DFT results

r2SCAN+rVV10 predicts that CoCp2 adsorbed on α-cristobalite SiO2(101) with 2.4 OSiMe3 and 2.4 OH per nm² (coverage 0.61 per nm², intact) (remark: distant slab atoms move, so it may depend on the cell's size; one of several forms of this termination) has a surface preparation energy (distortion to the adsorption geometry) of 0.04 eV, a deformation energy of the adsorbate of 0.01 eV, an interaction energy between the deformed adsorbate and the deformed surface of -0.50 eV and a nonlocal correlation contribution to the adsorption energy (dispersion) of -0.35 eV.

r2SCAN+rVV10 predicts that SiBr4 on hydroxylated monoclinic HfO2(-111) with 2.3 terminal and 2.3 bridging OH per nm² (coverage 0.76 per nm², intact) (remark: partly dissociated, with a bond stretched by over 18%; distant slab atoms move, so it may depend on the cell's size; at best metastable, as a reacted form is lower in r2SCAN+rVV10) has a surface preparation energy (distortion to the adsorption geometry) of 3.67 eV, a deformation energy of the adsorbate of 3.84 eV, an interaction energy between the deformed adsorbate and the deformed surface of -9.26 eV, a nonlocal correlation contribution to the adsorption energy (dispersion) of -0.74 eV, a change in vibrational zero-point energy (ZPE) due to adsorption of 0.03 eV and a maximum adsorbate vibrational wavenumber (harmonic approximation) of 689 1/cm.

r2SCAN+rVV10 predicts that SiMe3(OEt) adsorbed on Si(100)-(2×1), with one H on each dimer atom (coverage 0.85 per nm², intact) has a surface preparation energy (distortion to the adsorption geometry) of 0.00 eV, a deformation energy of the adsorbate of 0.01 eV, an interaction energy between the deformed adsorbate and the deformed surface of -0.39 eV and a nonlocal correlation contribution to the adsorption energy (dispersion) of -0.33 eV.

r2SCAN+rVV10 predicts that MeSH adsorbed on fluorinated α-Al2O3(0001), with 15.3 bridging F per nm² (coverage 0.73 per nm², intact) has a surface preparation energy (distortion to the adsorption geometry) of 0.01 eV, a deformation energy of the adsorbate of 0.00 eV, an interaction energy between the deformed adsorbate and the deformed surface of -0.24 eV, a nonlocal correlation contribution to the adsorption energy (dispersion) of -0.15 eV, a change in vibrational zero-point energy (ZPE) due to adsorption of 0.02 eV and a maximum adsorbate vibrational wavenumber (harmonic approximation) of 3141 1/cm.